First-principles data

ScAl2B2N5 (Imm2), on the lattice of GaAl2B2N5
functional: PBEsol
remark: without LO-TO splitting
top optical phonon: 972 cm⁻¹

Rb2YScS4 (P2/m, monoclinic)
functional: r2SCAN
remark: without LO-TO splitting
top optical phonon: 298 cm⁻¹

Sr2MnSnO6 (I4/m), +2.4% biaxial strain in the (001) plane, other dimensions held
functional: HSE06
remark: without LO-TO splitting
top optical phonon: 751 cm⁻¹

IrSF (P3m1)
functional: vdW-DF-C09
remark: without LO-TO splitting
top optical phonon: 467 cm⁻¹

LiFe2IO6 (R3, rhombohedral)
functional: CAM-B3LYP
remark: without LO-TO splitting
top optical phonon: 746 cm⁻¹

GaAlNP (R3m, rhombohedral)
functional: r2SCAN
remark: without LO-TO splitting
top optical phonon: 684 cm⁻¹

CsNa2CuO2 (I4/mmm, tetragonal)
functional: AM05
remark: without LO-TO splitting
top optical phonon: 598 cm⁻¹

Sc3BiSeTe5 (Cm, monoclinic)
functional: rVV10
remark: without LO-TO splitting
top optical phonon: 242 cm⁻¹

AgPdAu6 (I4/mmm, tetragonal)
functional: r2SCAN
remark: without LO-TO splitting
top optical phonon: 163 cm⁻¹

tetragonal silver(II) oxide
functional: r2SCAN
remark: without LO-TO splitting
top optical phonon: 552 cm⁻¹

TaIr5 (Cmmm), +1.5% biaxial strain in the (001) plane, other dimensions held
functional: SevenNet-0 (machine-learned potential)
remark: without LO-TO splitting
top optical phonon: 138 cm⁻¹

In3Ga2N4As (R3m, rhombohedral), +2.25% uniaxial strain along [0001], other dimensions held
functional: PET-OMAD-S (machine-learned potential)
remark: without LO-TO splitting
top optical phonon: 626 cm⁻¹